Calculated properties

W-site Bi in amorphous W$_{4}$N (averaged over sites) was studied in r2SCAN (remark: a learned potential made the glass), where its QTAIM charge of Bi equals -0.26 e, its V$_{Bader}$(Bi) equals 20.6 Å3, its magnetic moment of Bi equals 0 Bohr magnetons and its shortest Bi–X distance (X = any atom) equals 2.66 Å.

an extra Bi atom in hydrogenated amorphous silicon nitride (SiN:H) with 20% H (charge -1, mean over cells' lowest sites) was studied in r2SCAN (remark: the glass is a bond-switching model; the guest binds to a flaw of the glass in some cells), where its QTAIM charge of Bi equals -0.13 e and its net spin moment equals 0.5 Bohr magnetons.